Calculated properties

Task: estimate the OFR2 result for Co2NiGa3 [No. 123] (-0.5% biaxial strain in the (001) plane).
Answer: mean atomic volume 12 A^3/atom